DFT results

We ran B3LYP-D4/C-PCM with no outer waters on aqueous [GaI(H2O)5]²⁺ (octahedral, singlet) and found that its length of the Ga–I bond is 2.617 Å, its length of the shortest Ga–OH₂ bond is 2.029 Å and its max. gallium–water bond length r(Ga–O_w) is 2.047 Å.